Calculated properties

Compound, Method, Remark, Energy barrier for migration along [1-100] of the pair formed by Si on a Ru site and a Ru vacancy [eV], Energy barrier for migration along [11-2-2] of the pair formed by Si on a Ru site and a Ru vacancy [eV], Diffusion barrier of the Si interstitial or interstitialcy along [1-100] [eV], Diffusion barrier of the Si interstitial or interstitialcy along [11-2-2] [eV]
Si diffusion along the symmetric tilt grain boundary of hcp Ru with boundary plane (11-23) and tilt axis [1-100], RPBE, the same calculation in r2SCAN missed its lab check, 1.34, 1.34, 0.89, 1.92